DFT results

crystal, system, method, remark, activation barrier [eV]
otherwise hydrogen-terminated Ge(001) 2x1 surface, "reaction B(C2H5)2* → BH(C2H5)* + C2H4(g) (β-hydride elimination; the group's β H atom goes to the B atom that bore the alkyl) at the two atoms of one dimer (Ge-B(C2H5)2 and Ge-H), lateral cell area of 2.56 nm²", HSE06-D3(BJ)//r²SCAN+rVV10, not checked against measurements; a lower path may exist; no saddle was found, 1.78